Calculated properties

formula, case, functional, remark, energy change on moving the solute from a substitutional site in bulk WSi2 to the segregation site [eV]
As substituting for Si at the (211) twin boundary in C11b WSi2, "substituting for Si 1.2 Å from the boundary plane, one solute atom per 0.85 nm²", r²SCAN, not checked against measurements, -0.55
Cl on the Si site at the coincidence interface between tetragonal WSi2(110) and Ti-terminated TiN(111), "substituting on the most open Si site, one solute atom per 0.71 nm², matched at 4:9 surface cells, rotated by 0.2°, TiN strained by 1.2% and 0.4%", r²SCAN, "not checked against measurements; an idealized interface, with no sites tried inside the TiN", -1.36